Computed values

Compound	System	Functional	Remark	Activation energy of the reverse reaction from the separately adsorbed products [eV]
the reaction RuF4* → RuF3* + F* on Al-terminated RuAl(100) precovered with 7.4 C per nm²	1.07 nm² cell	RPBE//rev-vdW-DF2	the surface itself rearranges; the layer rearranges into a lower form than its reference; the layer has a lower arrangement that the search missed; the search may have missed a lower arrangement of the layer; further bonds break past the saddle	0.55